Calculated properties

With r2SCAN+rVV10, we obtain for the trigonal O₆PbRaTe(112̄0) surface (P312) (8.3-Å-thick slab) (remark: doubtful: the cell isn't fully relaxed) an ionization potential of 7.07 eV.

Calculations on orthorhombic CdMg₂Sc₃Ta₃ (Fmm2) with PBEsol (remark: doubtful: the average over energy may be far from the value at the Fermi level itself, and can even change the other way) yield a density of states within about 0.4 eV of the Fermi level of 0.686 states/eV per atom.

Calculations on the tetragonal CuPd₄(1 1 0) surface (I4/mmm) (3.9-Å-thick slab) with HSE06 yield a calculated band gap of 0.00 eV.

Calculations on tetragonal MoTaW₂ (P4mm) with SG4 yield a density of states within about 0.2 eV of the Fermi level of 0.411 states/eV per atom and a mean Fermi velocity of 7.394 10⁵ m/s.